Simulation summary

Calculations on a substitutional Rh impurity at the Ca site in brownmillerite Al2Ca2O5 (on 1 of 8 sublattice sites) with r²SCAN yield a M_tot per cell of 1 Bohr magnetons and a largest atomic spin magnetic moment of 0.818 Bohr magnetons.